Computed values

Crystal	Space group	Functional	Result
monoclinic Ag2Ga2GeO6	C2/m	r2SCAN meta-GGA	hole effective mass mh* at 22° from [100] 1.5 m_0; effective mass of holes in the b direction 1.9 m_0; hole effective mass at 10° from [101] 3.6 m_0
rhombohedral ZnCoTi(PO4)3	R3c	r2SCAN+U	ab-plane hole mass 2.0 m_0; hole effective mass along the c axis 12 m_0
BiGaS3	Ama2	r2SCAN+rVV10	hole effective mass along a 0.69 m_0; effective mass of holes in the b direction 2.1 m_0; hole effective mass along the c axis 3.0 m_0
monoclinic CsK4ReO6	C2/m	r2SCAN meta-GGA	mh* along [101] 1.9 m_0; effective mass of holes in the b direction 43 m_0; hole effective mass at 2° from [10−1] 50 m_0
Rb2ZnSi2O6	C2221	r2SCAN meta-GGA	effective mass of holes in the b direction 4.3 m_0; hole effective mass along the c axis 6.2 m_0; hole effective mass along a 8.1 m_0
rhombohedral HgUBr3	R-3	r2SCAN+rVV10	ab-plane hole mass 21 m_0
HgMn4Cl8	C2/m	r2SCAN+U	effective mass of holes in the b direction 0.47 m_0
rhombohedral PmRhH6	R-3m	r2SCAN meta-GGA	ab-plane hole mass 0.38 m_0; hole effective mass along the c axis 0.28 m_0
Ag2ZrF8	P-3m1	r2SCAN meta-GGA	ab-plane hole mass 28 m_0; hole effective mass along the c axis 0.21 m_0
rhombohedral NaAtBr2	R-3m	r2SCAN+rVV10	ab-plane hole mass 1.4 m_0; hole effective mass along the c axis 4.5 m_0
PtSeBr2	P-1	r2SCAN+rVV10	hole effective mass at 13° from [11−1] 0.52 m_0; hole effective mass at 14° from [101] 3.3 m_0; hole effective mass at 5° from [1−10] 4.4 m_0
monoclinic K3DyY2Se6	C2/m	r2SCAN+rVV10	hole effective mass along a 0.51 m_0; effective mass of holes in the b direction 0.51 m_0; hole effective mass perpendicular to the ab plane 3.0 m_0